Q: What does HSE06+SOC give for ScInN2 (R-3m) (+2% biaxial strain in the (11-20) plane)?
A: The theoretical band gap is 2.86 eV.